According to rev-vdW-DF2, Ru(10-15) with adsorbed CH₃NC(CH₃)(O)NCH₃ (remark: this method missed its lab check) has an E_f (vs. CH₄(g), NH₃(g), H₂O(g), H₂(g)) of 2.50 eV.
According to r²SCAN molecular dynamics, a recoiling Si atom in SiO2 (α-quartz structure, bonded to 4 O, 180-atom cell at 0 K, kicked about 3° off the line of one of its bonds, towards that neighbour, 3° from pointing at a bonded neighbour, 109° from the c axis, on a line that passes 0.1 Å from the O atom 1.6 Å ahead, one trajectory after a recoil of 29.7 eV) has a ΔE_pot at 3.94 fs (relative to the pristine crystal) of 11.97 eV, a ΔE_pot at 5.61 fs (relative to the pristine crystal) of 13.44 eV, a ΔE_pot at 7.39 fs (relative to the pristine crystal) of 10.46 eV, a ΔE_pot at 11.34 fs (relative to the pristine crystal) of 11.15 eV, a ΔE_pot at 16.8 fs (relative to the pristine crystal) of 12.35 eV and a ΔE_pot at 24.62 fs (relative to the pristine crystal) of 15.66 eV.
At the PBEsol on r²SCAN geometries level, Co migration by the vacancy mechanism in Ta2AlC (space group P63/mmc) (on Al's site, paired with a vacancy of Al) (remark: the same calculation in r2SCAN missed its lab check; a lower path may be missing; diffusion in real samples may be far faster) shows an activation energy of diffusion with equilibrium vacancies, referenced to bulk Al of 3.80 eV.
According to transition-state theory on rev-vdW-DF2//r²SCAN+rVV10, the reaction [Cl]* + Ru(EtCp)2 → EtCp* + [Cl]Ru(EtCp) (Ru(EtCp)2 = bis(ethylcyclopentadienyl)ruthenium) at a full inhibitor layer of trichloro(propyl)silane (bound by Si(nPr)Cl3 → SiC3H7Cl2* + Cl*; 2.0 per nm²), less one molecule per cell, on bare Cu(111) (1.48 nm² cell, gas at 10 Pa) (remark: not checked against measurements; a lower path may exist; from a constrained structure, not a true saddle; the products lie above the transition state; with estimated vibrations) has a log10 of the net rate per site in s⁻¹ at 150 °C, ignoring competing reactions of -19.2, a log10 of the net rate per site in s⁻¹ at 250 °C, ignoring competing reactions of -15.1 and a log10 of the net rate per site in s⁻¹ at 350 °C, ignoring competing reactions of -12.4.
According to HSE06 on r²SCAN geometries, an O atom (bonded to 1 In, 1 Ga and 2 Zn; 3.04 Å from the defect) at an O vacancy (charge +2; the missing O was bonded to 2 In, 1 Ga and 1 Zn; nearest metals In at 2.4 Å, In at 2.5 Å, Zn at 2.5 Å, Ga at 2.9 Å and Ga at 3.4 Å) in amorphous InGaZnO4 (cooled at 3 K/ps) (remark: such values missed their lab check; a learned potential made the glass) has a nuclear quadrupole coupling constant C_Q of ¹⁷O of 4.26 MHz.
At the DFT-LDA level, Al₀.₈₃Sc₀.₁₇N in the NaCl (B1) structure containing 33.3% gallium on the metal sites (stress-free, one quasi-random Al24Ga16Sc8N48 cell) (remark: the same calculation in r2SCAN+rVV10 missed its lab check) shows an energy referenced to the wurtzite polymorph of 311.2 meV per formula unit.
According to rev-vdW-DF2, Ru(EtCp)2 adsorbed on bare Co(0001) (coverage 0.68 per nm², intact) (remark: the same calculation in r2SCAN+rVV10 missed its lab check) has an adsorption energy (negative if bound) of -1.04 eV.
According to HSE06-D3(BJ)//r²SCAN+rVV10, the reaction GeH4(g) + Cl* → H* + GeH3Cl(g) (exchange with a surface group; the two bonds swap partners) at a surface Si atom on Cl-covered Si(001)-2×1, strained by +1.5% in its plane (2.44 nm² cell) (remark: not checked against measurements) has an Ea (relative to the adsorbed state) of 1.54 eV, a transition-state energy relative to the separated reactants of 1.35 eV, a reverse activation energy from the adsorbed products of 1.26 eV and an energetic span δE, max(Ej − Ei) with state j after state i, desorption included of 1.54 eV.
At the r²SCAN level, Pca2_1 HfO₂:(Y,Sc) with 3.12% Y and 3.12% Sc on the cation sublattice and 1.56% charge-compensating V_O on the O sublattice (stress-free, one quasi-random Hf30YScO63 cell, single domain, axis 1 the long one and 3 along the polarization as counted from fluorite) (remark: not checked against measurements) shows a stiffness coefficient C44 of 90 GPa, a stiffness coefficient C55 of 84 GPa and a stiffness coefficient C66 of 123 GPa.
At the scalar-relativistic Hartree-Fock level, a neutral He atom interacting with a neutral Rb atom in vacuum (lowest electronic state found, head-on collision, by centre-of-mass energy) (remark: not checked against measurements) shows a closest-approach distance at 1000 eV of 0.2454 Å and a closest-approach distance at 3000 eV of 0.1396 Å.
At the DD-PBE0 level, substitutional N at the O site in a-InGaZnO with In:Ga:Zn = 2:1:3 (at an O site originally bonded to Zn at 1.94 Å, Zn at 1.97 Å, In at 2.12 Å, In at 2.27 Å) (remark: a learned potential made the glass; not checked against measurements, and a related check on crystals missed; one site in one model) shows an O vacancy filling energy relative to ½N₂ (q = 0 empty, q = -1 filled, EF at the CBM, negative if exothermic) of 0.45 eV and an O vacancy filling energy relative to ½N₂ (q = +2 empty, q = -1 filled, EF at the CBM, negative if exothermic) of 0.09 eV.
At the ωB97X-D3(BJ) level, gaseous ZrCl4(PH3)⁻ (doublet, anion of: tetrachloro(phosphine)zirconium) shows a zero-point energy of 0.850 eV.